| compound | space group | functional | result |
|---|---|---|---|
| CS2 | Cmce, #64 | r2SCAN+D3(BJ) | computed energy band gap 3.2 eV |
| NbHf2SiC4 | P3m1, #156 | RPA@r2SCAN | formation energy from the elements -0.1 eV per atom |